compound  space group  theory  result
Co₂Ag₂Cu  R3m  vdW-DF2  DOS near E_F (about ±0.2 eV) 0.889 states/eV per atom; degree of spin polarisation around E_F -64.52 %; highest spin moment of any atom 1.612 μB
Na2ScAsSe2S2  P2/m  optPBE-vdW  hole effective mass (harmonic mean over directions) 0.428 m_e
Ni₂CoSn  F4̄3m  PBEsol  total magnetic moment per atom 0.22 μB/atom
Au₇Al  I4/mmm  EAM (force field)  V/N 17.0 A^3/atom